Computed values

HSE06 gives Ca4Ta6O19 (I23) a calculated smallest direct band-gap energy E_g,dir of 4.33 eV and a calculated energy gap including spin-orbit interaction of 4.34 eV.